Simulation summary

compound & system & theory & remark & mean phonon-defect scattering rate τ⁻¹ at a frequency of 2 THz [ns⁻¹] & mean phonon-defect scattering rate τ⁻¹ at a frequency of 3 THz [ns⁻¹] & mean phonon-defect scattering rate τ⁻¹ at a frequency of 4 THz [ns⁻¹] & mean phonon-defect scattering rate τ⁻¹ at a frequency of 6 THz [ns⁻¹] & mean phonon-defect scattering rate τ⁻¹ at a frequency of 8 THz [ns⁻¹] & mean phonon-defect scattering rate τ⁻¹ at a frequency of 12 THz [ns⁻¹] \\
\hline
zinc blende carborundum & Cr replacing C (Cr_{C}), charge +2, 2 unpaired electrons, Cr relaxed off the site, like an interstitial beside a vacancy, no free-carrier scattering, 1e20 defects/cm³ & HSE06 (partly with r²SCAN force constants) + T-matrix and Boltzmann transport & the same calculation in r2SCAN missed its lab check on dopants that give free carriers; the defect's scattering is probably a little low; leaves out scattering by the defect's spin or reorientation; from a small supercell, whose images affect the defect strongly; the force constants are rough & 1.5 & 54 & 80 & 220 & 250 & 190 \\